Calculated properties

With harmonic transition-state theory on r2SCAN+rVV10//rev-vdW-DF2, we obtain for the reaction Al(EtCp)I2* → Al(EtCp)I* + I* on Al/Co-terminated CoAl(110) (remark: the same calculation in rev-vdW-DF2 missed its lab check on barriers; an adsorbate's ring lies on the surface, and has nearly left its metal; the barrier may be far too high, as the path may not begin at the reactant's lowest pose; the slab's lower magnetic state isn't used) a log10 of the reverse rate constant in s⁻¹ at 300 °C, per site at unit coverages of 4.8.
Calculations on the reaction Al(CH3)2Cl* → Al(CH3)Cl* + CH3* on Al/Ir-terminated IrAl(110) precovered with 2.9 PF3 per nm² (1.02 nm² cell) with harmonic transition-state theory on r2SCAN+rVV10//rev-vdW-DF2 (remark: the same calculation in rev-vdW-DF2 missed its lab check on clean surfaces' barriers; the saddle has no imaginary mode on a rigid slab; may be too fast, as any rise to the separated fragments isn't counted) yield a log10 of the reactive sticking coefficient at 300 °C, neglecting site blocking by the layer of 0.0.
With optB88-vdW//rev-vdW-DF2, we obtain for HF* → F* + H* on Si-terminated tetragonal WSi2(112) with 16.9 F/nm² precoverage (lateral cell area: 1.24 nm²) (remark: the same calculation in rev-vdW-DF2 missed its lab check on clean surfaces' barriers; the layer has a lower arrangement that the search missed; the surface itself rearranges; may include a further rebuilding of the surface) an energy of the activated complex relative to the reactant in the gas phase of 0.73 eV and a transition-state energy relative to that on the clean surface, both referenced to the gas phase of 0.63 eV.
With LAK on r2SCAN geometries, we obtain for heavily cadmium-doped GaAlAs2 (P-4m2) with 12.5% gallium-site substitution (1.4×10²¹ cm⁻³) (ordered alloy supercell, periodic charge-neutral doping, pristine r2SCAN lattice constants, SOC not included) (remark: not checked against measurements) a root-mean-square matrix element for hole scattering by dopants, multiplied by the cell volume, at wavevector transfer 0.78 Å⁻¹ and 0.23 eV from the band edge of 100 eV Å³.
Calculations on As on Ga's site next to B on Ga's site in zinc-blende GaAs [F-43m] (in its lowest form at each charge) with r²SCAN yield a P_min (q = 0), lowest principal value of the elastic dipole tensor P_ij (P > 0 for expansion) of -9.5 eV, an intermediate eigenvalue of the elastic dipole tensor in charge state 0 (positive for lattice expansion) of -7.5 eV and a maximum eigenvalue of the elastic dipole tensor P_ij for q = 0 (positive = expansive) of 1.7 eV.
Calculations on the reaction B(C2H5)3(g) + NH2* → NH(B(C2H5)2)* + C2H6(g) (exchange with a surface group; the two bonds swap partners) at a surface Ga atom on otherwise uncovered (10-10) surface of GaN (H on an adjacent N, 1.32 nm² surface cell) with HSE06-D3(BJ)//r2SCAN+rVV10 (remark: not checked against measurements) yield a binding energy before reaction (negative if bound) of -1.88 eV, a reaction energy from separated reactants to separated products of -1.71 eV, an energy of reaction from isolated reactants to adsorbed products, before any product desorbs of -2.21 eV and a desorption energy of the gaseous product of 0.50 eV.
Calculations on the band of the O-H stretch of hydrogen-bonded OH bonded to two Hf (the higher in wavenumber of 2 such; one mode per cell) at the reacting site before the step O-H* + O-MoO2Cl* → (O)2MoO2* + HCl (earlier: MoO2Cl2 binds at O-H and loses Cl as HCl) on hydroxylated m-HfO2(-111) surface (OH coverage: 2.3 nm⁻² terminal, 2.3 nm⁻² bridging) (A_cell = 1.3 nm²) with rev-vdW-DF2 (remark: not checked against measurements; other bonds also changed, which the equation doesn't show) yield an I_IR per cell (E ⊥ surface) of 26 km/mol.
Calculations on the reaction Hf(NH2)(HF)F3* → Hf(NH2)F3* + HF* on Hf/N-terminated HfN(100) with harmonic transition-state theory on r2SCAN+rVV10//rev-vdW-DF2 (remark: the same calculation in rev-vdW-DF2 missed its lab check on barriers; freeing the products takes more than this barrier; a reactant or product has no intact minimum) yield a log₁₀ of the forward rate constant k_f (s⁻¹) at 200 °C of 9.1, a log₁₀ of the forward rate constant k_f (s⁻¹) at 300 °C of 9.7 and a log₁₀ of the forward rate constant k_f (s⁻¹) at 400 °C of 10.2.
With ωB97M-V/SMD//B3LYP-D4, we obtain for H3O⁺-mediated hydrolysis of the Si–C bond of the SiC or SiCO model cluster SiF3-CH2Si(OH)3 in water (3 additional explicit water molecules, 1 M etchant, associative mechanism) (remark: this method missed its lab check; probably too high, as the hydronium must stay beside the bond) an E_el(reactant complex) − E_el(separated reactants) of -40.2 kJ/mol, an E_el(TS1) − E_el(separated reactants) for Si–O bond formation with H transfer of 26.7 kJ/mol, an electronic energy of the adduct intermediate relative to the separated reactants of -13.6 kJ/mol, an electronic energy of TS2 (Si-C bond cleavage and H transfer) relative to the separated reactants of 114.2 kJ/mol and a ΔE_el(separated reactants → product complex) of -106.4 kJ/mol.
Calculations on an O atom (bonded to 1 In and 3 Zn; 2.90 Å from the defect) at interstitial H (charge +1; as a hydroxyl; nearest metals Zn at 2.5 Å, Zn at 2.6 Å, Zn at 2.6 Å, Zn at 2.7 Å and Zn at 2.9 Å) in amorphous indium zinc oxide with an atomic In:Zn ratio of 1:2 with r²SCAN (remark: not checked against measurements; a learned potential made the glass; without the cell's charged background, about 0.2 eV higher per unit of positive charge; with the core hole its sign may differ) yield a ΔE_B(O 1s, initial state) with respect to the pristine-film O average of -0.05 eV and a ΔE_B(O 1s, initial state) with respect to the same site in the defect-free cell of 0.06 eV.
With r2SCAN+rVV10 on rev-vdW-DF2 geometries, we obtain for an ordered monolayer of the amine C4H11N (R-NH2 → RNH2*, R = butyl) on pristine (111) facet of Rh (grafting density 5.36 molecules/nm², 1 per simulation cell) (remark: this kind of calculation missed its lab check; such changes were mostly too negative) a coating-induced work function change of -3.40 eV.
Calculations on magnesium-site copper in magnesium oxide (MgO) (charge 0, spin 1/2, about D4h symmetry, nucleus: Mg with 6 O at 2.09 to 2.17 Å, 4.2 Å from the atom with the most spin, mean of 2 alike) with r2SCAN on HSE06 geometries yield a ²⁵Mg quadrupolar coupling constant C_Q of 3.93 MHz and a Voronoi atomic spin population ρ of 0.005 electrons.
With PBEsol on r2SCAN geometries, we obtain for vacancy-mediated niobium diffusion in hexagonal rhenium (Re) [P6_3/mmc] (substitutional on the Re site, paired with V_Re) (remark: not checked against measurements) an E_m in the (001) plane of 1.76 eV, an upper-bound activation energy for migration in three dimensions of 1.93 eV, an energy of the highest solute–vacancy exchange transition state above the lowest-energy solute–vacancy pair of 0.35 eV and a solute–vacancy binding energy (positive = attractive) of 0.34 eV.
With HSE06 (relaxed in HSE06), we obtain for interstitial H in a non-crystalline In-Al-Zn mixed oxide (In:Al:Zn = 3:1:2 by moles of metal) (sample mean) (remark: a learned potential made the glass; not checked against measurements; the RPA puts such levels lower in energy; some of its traps are shallow in r2SCAN, and may ionise in a larger cell) an E_C − ε(+1/-1) with each charge state at its lowest-energy site of -0.54 eV.
Calculations on the etch step (*Si)3SiCl + H2O(g) → (*Si)2SiCl(OH) + *SiH (H2O breaking the Si-Si back bond) on Si(111) surface with each topmost Si atom bonded to one Cl atom (1.15 nm² slab model) with HSE06-D3(BJ)//r2SCAN+rVV10 with a ωB97M-V cluster correction (remark: r2SCAN+rVV10 missed its lab check on barriers) yield an activation energy E_a with respect to the adsorbed reactant state of 2.38 eV, a relative TS energy (separated reactants = 0) of 2.28 eV, a backward barrier of 1.92 eV and an overall activation energy (maximum energy increase from any state to any subsequent state) of 2.38 eV.
With GGA-PBEsol, we obtain for the band of the Si-O stretch of OH bonded to Si (mixed with the bend of OH bonded to Si; motion of the slab's own bonds; the lower in wavenumber of 2 such; one mode per cell) at the reacting site before the step O-H* + (O)2MoCl3* → (O)3MoCl2* + HCl (earlier: MoCl5 binds at O-H and loses Cl as HCl, then the grafted group loses Cl as HCl to another O-H) on a-SiO2 terminated by OH at an areal density of 4.1 nm⁻² (A_cell = 1.5 nm²) (remark: one small patch, and a learned potential made the glass) a ⟨d⟩ of the stretching bonds of 1.639 Å.
With PBEsol ΔSCF on r2SCAN+rVV10 geometries, we obtain for a surface Zn atom (bonded to 3 O, and to Cl of the adsorbate; 1.3 Å below the adsorbate-free surface's top heavy atom) beside reacted Si2Cl6 (split into Cl5Si2 (on O) and Cl (on Zn)) on (0001) face of wurtzite-structure ZnO after hydroxylation, carrying 5.6 OH bridges per nm² (at a coverage of 0.92/nm²) (remark: its lab check passed, but had no case like this; the slab has an unscreened polarization field; the slab's own field lowers the top's lines by roughly 0.2 eV against the substrate's; its calibration, in a metal, may not carry over; other products may be lower) an E_B(Zn 2p3/2) (adsorbate-free surface E_vac = 0, calibrated to one experimental line) of 1024.38 eV.
With r²SCAN, we obtain for an O atom (bonded to 1 In and 2 Zn; to 1 In, 1 Ga and 2 Zn without the defect; 2.79 Å from the defect) at interstitial H (charge -1; as a hydroxyl; nearest metals Zn at 2.3 Å, Zn at 2.4 Å, Ga at 2.6 Å, Zn at 2.6 Å and In at 3.0 Å) in amorphous indium gallium zinc oxide with an atomic ratio of In:Ga:Zn = 1:3:6 (remark: not checked against measurements; a learned potential made the glass; metals trap two of the electrons, and in HSE06 such forms are almost never as stable as charge +1; includes a lasting rearrangement of the glass; without the cell's charged background, about 0.2 eV higher per unit of positive charge; with the core hole its sign may differ) a ΔE_B(O 1s, initial state) with respect to the pristine-film O average of -0.93 eV and a ΔE_B(O 1s, initial state) with respect to the same site in the defect-free cell of -0.52 eV.
Calculations on the aqueous oxidation of the Si-Si bond of Si(OH)2-Si on an edge of a ten-atom cage cut from silicon and capped with H, as on a (100) face (a cluster model of silicon) by ClO⁻ (3 further explicit waters, etchant at 1 mol/L, one-step oxidation) with LC-ωPBE-D3(BJ)/SMD//B3LYP-D4 (remark: this method missed its lab check) yield a G(reactant complex) − G(separated reactants) at 25 °C of 15.6 kJ/mol, a Gibbs energy of the transition state relative to the separated reactants (2 Si-O bonds form, Si-Si breaks and O-Cl breaks, 25 °C) of 43.9 kJ/mol and a Gibbs energy ΔG of the post-reactive complex relative to the reactants at infinite separation (25 °C) of -472.7 kJ/mol.
With PBE0-D3(BJ) on r2SCAN+rVV10 geometries, we obtain for the reaction Sr-O + H2 → Sr-H + H-O of one molecule with one Sr-O bond in amorphous SrTiO3 (at one 2.59 Å bond picked as typical, with the attacked Sr bonded to 7 O, and the leaving O to 1 Ti and 3 Sr at angles of 89°, 97° and 110° to the bond) (remark: a learned potential made the glass) a theoretical zone-centre energy gap of the cell prior to the molecule's arrival of 5.50 eV and a theoretical E_g (supercell, Γ, pre-reaction complex) of 5.30 eV.
Calculations on the substitutional Ni-Cl pair (both on Cu sites) in cubic copper (Cu) [Fm-3m] (cell with 108 lattice sites, actual separation 2.24 Å, nominal site separation 2.53 Å, 4 mutual host neighbours) with r²SCAN (remark: this method missed its lab check on indium's pairs in Cu and Ag) yield an E_bind (> 0 attractive, < 0 repulsive) of 0.026 eV.
Calculations on a V_O–S pair near the orthorhombic Hf0.5Zr0.5O2(100)/amorphous SiO2 heterointerface (0.3 Å deep in the o-phase Hf0.5Zr0.5O2, relative to interface 1) with HSE (remark: one site in one model) yield a total spin magnetic moment (q = +2) of 0.00 μ_B, a shortest bond length of the S atom, to O, charge state +2 of 1.715 Å and a net atomic charge on the S atom from IAO population analysis, charge state +2 of 0.06 e.
With optB88-vdW//rev-vdW-DF2, we obtain for the reaction SiI2OC(CH3)(CHC(CH3)(O))* → SiIOC(CH3)(CHC(CH3)(O))* + I* on Co/Si-terminated CoSi2(110) (remark: the same calculation in rev-vdW-DF2 missed its lab check) an activation energy from the adsorbed reactant of 0.09 eV.
Calculations on an O vacancy with added N near the interface of amorphous HfO2 on amorphous InGa3Zn2O8 (1.0 Å into the amorphous HfO2 from interface 1) with HISS (remark: one site in one model; a metastable level in HSE06; the defect moves or rebonds away from this site; includes a wider rearrangement of the stack; the same calculation in HSE06 missed its lab check) yield a +4/+3 trap level above the valence band edge of amorphous InGa3Zn2O8 of 3.43 eV, a +3/+2 trap level above the valence band edge of amorphous InGa3Zn2O8 of 3.33 eV and a +2/+1 trap level above the valence band edge of amorphous InGa3Zn2O8 of 3.01 eV.
With rev-vdW-DF2, we obtain for the band of the bend of NH bonded to Hf and two Si (the higher in wavenumber of 2 such; one mode per cell) at the reacting site after the step N-H* + Hf(NMe2)4 → N-Hf(NMe2)3* + HNMe2 on amorphous Si3N4 with 4.3 NH2 and 4.3 NH per nm² (1.2 nm² cell) (remark: such values missed their lab check in r2SCAN+rVV10; one small patch, and a learned potential made the glass; the product may have lower forms) a ν̃_harm of 1151 cm-1.
With r2SCAN ΔSCF on r2SCAN+rVV10 geometries, we obtain for a C atom (in C4H10AlO; bonded to 3 H and C; one of 2 alike) of reacted AlMe2(OiPr) (split into C4H10AlClO (with Cl from the slab, with no bond to the surface) and CH3 (on Ge)) on Cl/Si0.5Ge0.5(100)-(2×1) with two Cl per dimer, one on each atom (at a coverage of 0.82/nm²) (remark: its lab check passed, but had no case like this; one random arrangement of the alloy; other products may be lower) an E_B(C 1s) (adsorbate-free surface E_vac = 0, calibrated to one experimental line) of 289.50 eV.
Calculations on gaseous Mg(iPr)2 (name: diisopropylmagnesium) with ωB97M-V//ωB97X-D3(BJ) yield a Mg 3s weight in the excess-electron MO of the relaxed anion of 42 %, a C 2p weight in the excess-electron MO of the relaxed anion of 13 %, a C 2s weight in the excess-electron MO of the relaxed anion of 6 %, a weight of the relaxed anion's excess-electron orbital outside the span of the occupied free-atom shells of 38 % and an RMS radius of the excess-electron orbital in the relaxed anion of 2.9 Å.
With TASK, we obtain for Ga on As's site near the interface of HfO2 on GaAs(110) (1.1 Å into the GaAs from interface 1, the upper (110) face of GaAs against HfO2, at a site bonded to 3 Ga + 1 Hf) (remark: one site in one model; the same calculation in HSE06 missed its lab check) a disproportionation energy U_eff for 2 D^q → D^(q+1) + D^(q−1), q = +1 of 0.13 eV.
With r²SCAN, we obtain for an Re atom occupying an Zr site in amorphous Zr41Si11N48 (avg. over sites) (remark: not checked against measurements; a learned potential made the glass; some hops don't start from their lowest state; sites were chosen for an easy hop of the host's atom) an attractive interaction energy with a neighbouring Zr vacancy (negative if repulsive) of -0.27 eV, an energy barrier for hopping into an adjacent Zr vacancy of 1.77 eV and a vacancy-assisted diffusion activation energy measured from the Zr self-diffusion value (difference of migration barriers, less the binding to the vacancy) of -0.32 eV.
With transition-state theory with Eckart tunneling on r2SCAN-D4//ωB97X-D3(BJ), we obtain for gas-phase ligand exchange between GeH3CH3 and Al(CH3)3 to form GeH2(CH3)2 and AlH(CH3)2 (remark: not checked against measurements) a log10 rate constant (cm3 molecule-1 s-1, 100 °C, high-P limit) of -27.9, a log10 rate constant (cm3 molecule-1 s-1, 200 °C, high-P limit) of -25.1, a log10 rate constant (cm3 molecule-1 s-1, 300 °C, high-P limit) of -23.2 and a log10 rate constant (cm3 molecule-1 s-1, 400 °C, high-P limit) of -21.9.
With HSE06 (partly with r2SCAN force constants) + T-matrix and Boltzmann transport, we obtain for a substitutional tungsten dopant in cubic diamond (carbon) (charge state -1, 1 unpaired electron, free-carrier scattering neglected, defect concentration 1 × 10²⁰ cm⁻³) (remark: the same calculation in r2SCAN missed its lab check on dopants that give free carriers; leaves out scattering by the defect's spin or reorientation; rough, as its electronic state depends on the k-points; the force constants are rough) a κ_lat at 300 K with boundary scattering (L = 20 nm) of 61.2 W/m-K, a κ_lat at 300 K with boundary scattering (L = 100 nm) of 157 W/m-K and a κ_lat at 300 K with boundary scattering (L = 1000 nm) of 277 W/m-K.
With HSE06 on r2SCAN+rVV10 geometries, we obtain for 2H-MoSe2 (P63/mmc) containing 2.0×10²¹ cm⁻³ substitutional Te_Se defects (6.25% of Se sites) (bulk layered structure, periodically repeated neutral impurities, r2SCAN+rVV10 lattice of the pure host, spin-orbit coupling not included) (remark: not checked against measurements) an energy of the conduction valley at 0.25 of the way from K to H relative to the band edge in the undoped host of 0.171 eV, a variation with doping of E_c − E_CBM for the valley at 0.25 of the way from K to H of 0.089 eV, an undoped-host depth of the valence-band extremum at K below the valence-band edge of 0.274 eV and a doping-induced change in the depth of the K valence valley below the VBM of -0.013 eV.